DFT results

1. reaction Pt(CH3)(cod)* → Pt(CH3)* + cod* on Si-terminated PtSi(011) (axes b < a < c), cod: 1,5-cyclooctadiene: rev-vdW-DF2 (remark: this method missed its lab check; a much lower path may exist; DFT didn't follow the whole path) intrinsic activation energy of the surface step, from the adsorbed reactant 1.38 eV
2. splitting of adsorbed CH3CH2CHC into adsorbed CH3CHCHC and one hydrogen adatom on the silicon-terminated (210) face of TiSi (axis lengths b < c < a): optB88-vdW//rev-vdW-DF2 (remark: the same calculation in rev-vdW-DF2 missed its lab check) intrinsic activation energy of the surface step, from the adsorbed reactant 0.44 eV
3. Al(CH3)ClF(a) → Al(CH3)Cl(a) + F(a) on IrAl(110)-Al/Ir: optB88-vdW//rev-vdW-DF2 (remark: the same calculation in rev-vdW-DF2 missed its lab check) intrinsic activation energy of the surface step, from the adsorbed reactant 1.08 eV, Ea,app (from the gas-phase reactant) -1.01 eV
4. reaction Al(CH3)2(Cp)* → Al(CH3)(Cp)* + CH3* on Al-terminated Al3Ta(110): optB88-vdW//rev-vdW-DF2 (remark: the same calculation in rev-vdW-DF2 missed its lab check; only an estimate, as no saddle converged) intrinsic activation energy of the surface step, from the adsorbed reactant 0.69 eV, Ea,app (from the gas-phase reactant) -0.79 eV
5. CH3F* dissociation to CH3* + F* at the (111) surface of copper: r2SCAN+rVV10//rev-vdW-DF2 (remark: the same calculation in rev-vdW-DF2 missed its lab check) intrinsic activation energy of the surface step, from the adsorbed reactant 1.15 eV, Ea,app (from the gas-phase reactant) 0.88 eV
6. decomposition of adsorbed SiCl2N(C(CH3)(NCH3))(CH3) to adsorbed Me-amd and SiCl2 on Ni-terminated δ-phase Ni2Si(100) (lattice parameters b < a < c), Me-amd: N,N'-dimethylacetamidinate: optB88-vdW//rev-vdW-DF2 (remark: the same calculation in rev-vdW-DF2 missed its lab check) intrinsic activation energy of the surface step, from the adsorbed reactant 0.41 eV
7. dissociation of adsorbed CH3CCH3 into CH3CCH2* and H* on Si-terminated NiSi2(111): optB88-vdW//rev-vdW-DF2 (remark: the same calculation in rev-vdW-DF2 missed its lab check) intrinsic activation energy of the surface step, from the adsorbed reactant 0.43 eV
8. the reaction SiH2F2* → SiH2F* + F* on Si-terminated MnP-type RhSi(011) (axes b < a < c): r2SCAN+rVV10//rev-vdW-DF2 (remark: the same calculation in rev-vdW-DF2 missed its lab check; further bonds break past the saddle) intrinsic activation energy of the surface step, from the adsorbed reactant 0.35 eV, Ea,app (from the gas-phase reactant) -0.32 eV
9. reaction Al(Me-amd)(CH3)* → Al(Me-amd)* + CH3* on Ru(10-11), Me-amd: N,N'-dimethylacetamidinate: rev-vdW-DF2 (remark: this method missed its lab check) intrinsic activation energy of the surface step, from the adsorbed reactant 0.51 eV
10. dissociation of adsorbed SiI2N(CH3)2 into SiIN(CH3)2* and I* on Si-terminated TaSi2(10-12): rev-vdW-DF2 (remark: this method missed its lab check) intrinsic activation energy of the surface step, from the adsorbed reactant 0.29 eV
11. CH3NH* dissociation to CH3N* + H* at the (111) surface of nickel: optB88-vdW//rev-vdW-DF2 (remark: the same calculation in rev-vdW-DF2 missed its lab check) intrinsic activation energy of the surface step, from the adsorbed reactant 0.69 eV
12. surface reaction CHNH* → CNH* + H* on the Al-terminated γ-TiAl(110) surface: RPBE//rev-vdW-DF2 intrinsic activation energy of the surface step, from the adsorbed reactant 0.29 eV
13. elementary step SiCl3F* → SiCl3* + F* on Si-terminated MoSi2(10-11) (hexagonal phase): r2SCAN+rVV10//rev-vdW-DF2 (remark: the same calculation in rev-vdW-DF2 missed its lab check) intrinsic activation energy of the surface step, from the adsorbed reactant 1.17 eV, Ea,app (from the gas-phase reactant) 0.75 eV
14. the reaction Al(CH3)3* → Al(CH3)2* + CH3* on Al-terminated θ-CuAl2(001) precovered with 1.6 dmap per nm², 1.83 nm² cell, dmap: 1-dimethylamino-2-propoxide: r2SCAN+rVV10//rev-vdW-DF2 (remark: the same calculation in rev-vdW-DF2 missed its lab check on clean surfaces' barriers; the layer rearranges into a higher form than its reference, and a lower one may exist) intrinsic activation energy of the surface step, from the adsorbed reactant 0.15 eV, Ea,app (from the gas-phase reactant) -0.77 eV
15. scission of surface-bound SiH3SiH2SiH2 into surface-bound SiH3SiH2 and SiH2 on the Ni/Si termination of NiSi(111): rev-vdW-DF2 (remark: this method missed its lab check; the surface itself rearranges) intrinsic activation energy of the surface step, from the adsorbed reactant 0.44 eV
16. reaction Ti(N(CH3)2)2Cl2* → Ti(N(CH3)2)2Cl* + Cl* on Si-terminated C54-TiSi2(111): rev-vdW-DF2 (remark: this method missed its lab check) intrinsic activation energy of the surface step, from the adsorbed reactant 0.85 eV, Ea,app (from the gas-phase reactant) -0.88 eV
17. CH3Cl(a) → CH3(a) + Cl(a) on RhAl(110)-Al/Rh: optB88-vdW//rev-vdW-DF2 (remark: the same calculation in rev-vdW-DF2 missed its lab check) intrinsic activation energy of the surface step, from the adsorbed reactant 0.73 eV, Ea,app (from the gas-phase reactant) 0.24 eV
18. cyclo[CH(SiI2)CHCHCHCH](ads) → C5H5(ads) + SiI2(ads) over Co/Si-terminated CoSi (100): r2SCAN+rVV10//rev-vdW-DF2 (remark: the same calculation in rev-vdW-DF2 missed its lab check; a bond is so stretched that an adsorbate may be little more than its pieces; the barrier may be far too high, as the path may not begin at the reactant's lowest pose; the slab's lower magnetic state isn't used) intrinsic activation energy of the surface step, from the adsorbed reactant 1.23 eV
19. dissociation of adsorbed CH3 into CH2* and H* on Al-terminated Al3Ti(110): rev-vdW-DF2 (remark: this method missed its lab check) intrinsic activation energy of the surface step, from the adsorbed reactant 0.98 eV
20. reaction (MeCp)* → cyclo[C(CH2)CHCHCHCH]* + H* on Sc/Si-terminated ScSi(010) (axes c < a < b): RPBE//rev-vdW-DF2 intrinsic activation energy of the surface step, from the adsorbed reactant 1.08 eV
21. dissociation of adsorbed CH3O into CH3* and O* on Si-terminated Mo3Si(110): RPBE//rev-vdW-DF2 intrinsic activation energy of the surface step, from the adsorbed reactant 1.73 eV
22. the reaction Ta(N(CH3)2)(NH2)* → Ta(HN(CH3)2)(NH)* on N-terminated ε-TaN(10-11): optB88-vdW//rev-vdW-DF2 (remark: the same calculation in rev-vdW-DF2 missed its lab check) intrinsic activation energy of the surface step, from the adsorbed reactant 1.70 eV
23. elementary step CCHCHCH(C)O* + * → CHCHC* + CCHO* on Ir(211): optB88-vdW//rev-vdW-DF2 (remark: the same calculation in rev-vdW-DF2 missed its lab check) intrinsic activation energy of the surface step, from the adsorbed reactant 0.65 eV
24. dissociation of adsorbed NH into adsorbed H and N on Mo(110): RPBE//rev-vdW-DF2 intrinsic activation energy of the surface step, from the adsorbed reactant 1.19 eV